DFT results

Fr<sub>2</sub>Pb<sub>2</sub>O<sub>3</sub> (I2<sub>1</sub>3, #199)
functional: r2SCAN shifted to the HSE06 gap + spin-orbit coupling
direct optical absorption coefficient α at λ = 589 nm: 1.4 per μm
ideal solar cell efficiency for a 0.5 μm thick absorber with direct absorption only: 20.4 %

Li<sub>2</sub>Po (Fm-3m, #225)
functional: r2SCAN+rVV10 shifted to the HSE06 gap
direct optical absorption coefficient α at λ = 589 nm: 0.00 per μm
ideal solar cell efficiency for a 0.5 μm thick absorber with direct absorption only: 8.2 %

Ba<sub>2</sub>CePaO<sub>6</sub> (Fm-3m, #225)
functional: r2SCAN shifted to the HSE06 gap
direct optical absorption coefficient α at λ = 589 nm: 0.00 per μm

MgCr<sub>2</sub>S<sub>4</sub> (Fd-3m, #227)
functional: r2SCAN shifted to the HSE06 gap
direct optical absorption coefficient α at λ = 589 nm: 0.00 per μm
ideal solar cell efficiency for a 0.5 μm thick absorber with direct absorption only: 4.7 %

cubic double perovskite Ba<sub>2</sub>HoOsO<sub>6</sub>
functional: r2SCAN shifted to the HSE06 gap
direct optical absorption coefficient α at λ = 589 nm: 0.00 per μm
ideal solar cell efficiency for a 0.5 μm thick absorber with direct absorption only: 6.2 %

CaPtZn<sub>4</sub> (F-43m, #216)
functional: r2SCAN shifted to the HSE06 gap
direct optical absorption coefficient α at λ = 589 nm: 85 per μm
ideal solar cell efficiency for a 0.5 μm thick absorber with direct absorption only: 0.1 %

Sr<sub>6</sub>PaO<sub>8</sub> (Fm-3m, #225)
functional: r2SCAN shifted to the HSE06 gap
direct optical absorption coefficient α at λ = 589 nm: 5.5 per μm
ideal solar cell efficiency for a 0.5 μm thick absorber with direct absorption only: 32.9 %

Rb<sub>4</sub>CaPu<sub>3</sub>O<sub>12</sub> (Im-3m, #229)
functional: r2SCAN shifted to the HSE06 gap
direct optical absorption coefficient α at λ = 589 nm: 0.00 per μm
ideal solar cell efficiency for a 0.5 μm thick absorber with direct absorption only: 15.2 %

half-Heusler ScAuPb
functional: r2SCAN shifted to the HSE06 gap + spin-orbit coupling
direct optical absorption coefficient α at λ = 589 nm: 60 per μm
ideal solar cell efficiency for a 0.5 μm thick absorber with direct absorption only: 0.1 %

double perovskite Ba<sub>2</sub>LuRuO<sub>6</sub>
functional: r2SCAN shifted to the HSE06 gap
direct optical absorption coefficient α at λ = 589 nm: 0.00 per μm
ideal solar cell efficiency for a 0.5 μm thick absorber with direct absorption only: 5.4 %

RbNbBr<sub>6</sub> (F-43m, #216)
functional: r2SCAN+rVV10 shifted to the HSE06 gap
direct optical absorption coefficient α at λ = 589 nm: 0.00 per μm
ideal solar cell efficiency for a 0.5 μm thick absorber with direct absorption only: 15.0 %

LiZrIrGe (F-43m, #216)
functional: r2SCAN shifted to the HSE06 gap
direct optical absorption coefficient α at λ = 589 nm: 0.00 per μm
ideal solar cell efficiency for a 0.5 μm thick absorber with direct absorption only: 6.7 %

EuSc2O4 (Fd-3m)
functional: r2SCAN shifted to the HSE06 gap
direct optical absorption coefficient α at λ = 589 nm: 6.7 per μm
ideal solar cell efficiency for a 0.5 μm thick absorber with direct absorption only: 23.7 %

Cu<sub>2</sub>MoO<sub>4</sub> (Fd-3m, #227)
functional: r2SCAN shifted to the HSE06 gap
direct optical absorption coefficient α at λ = 589 nm: 9.9 per μm
ideal solar cell efficiency for a 0.5 μm thick absorber with direct absorption only: 22.9 %

skutterudite Fe4CeP12
functional: r2SCAN shifted to the HSE06 gap
direct optical absorption coefficient α at λ = 589 nm: 27 per μm
ideal solar cell efficiency for a 0.5 μm thick absorber with direct absorption only: 22.3 %

rock-salt CaTe (Fm-3m, #225)
functional: r2SCAN+rVV10 shifted to the HSE06 gap
direct optical absorption coefficient α at λ = 589 nm: 0.00 per μm
ideal solar cell efficiency for a 0.5 μm thick absorber with direct absorption only: 0.7 %